First-principles data

When orthorhombic magnesium selenite [Pnma] is calculated with HSE06, the calculated Eg^dir is 5.93 eV.
We ran r2SCAN+rVV10 on triclinic Mg3HfBe2B26 (magnesium hafnium beryllium boride) [P1] and found that its total magnetic moment per atom is 0.00 μB per atom.
We ran rev-vdW-DF2 on monoclinic PtSeCl [P2/c] (non-spin-polarized) and found that its volume is 23.1 A^3/atom.
We ran r2SCAN on Ni6Zn2C [P4/mmm] (remark: the magnetic order is undecided) and found that its largest atomic magnetic moment is 0.20 μ_B, its saturation magnetic polarisation Js is 0.00 T, its magnitude of the spin polarization at the Fermi level is 0.00 % and its energy of the lowest non-ferromagnetic order relative to the ferromagnetic state is -3 meV per magnetic atom.
We ran r2SCAN+U on triclinic Y7AlW8O32 (yttrium aluminum tungsten oxide) [P1] and found that its formation energy from the elements is -2.85 eV/atom.
We ran r2SCAN on tetragonal CdZn2Sn3N6 (cadmium zinc tin nitride) [I-4] and found that its r2SCAN electronic dielectric constant is 9.21.
When rhombohedral Cd4(OH)BrCl4F2 [R-3m] is calculated with HSE06+D3, the formation energy from the elements is -1.44 eV/atom.
We ran r2SCAN on tetragonal Zn2MoO4 (zinc molybdenum oxide) [P4_122] and found that its shear modulus is 69 GPa and its Young's modulus of elasticity is 184 GPa.
We ran r2SCAN+rVV10 on rhombohedral yttrium triiodide [R-3] and found that its total magnetic moment per atom is 0.00 μB per atom.
We ran r2SCAN on a (101) slab of monoclinic V2Mo2C3 (vanadium molybdenum carbide) [C2/m] and found that its vacuum work function is 4.27 eV.
When monoclinic CsYCu2OI4 [C2/m] is calculated with r2SCAN, the volume is 32.4 A^3/atom.
We ran r2SCAN+rVV10 on triclinic SnGe9 (tin germanide) [P-1] and found that its volume is 23.7 A^3/atom.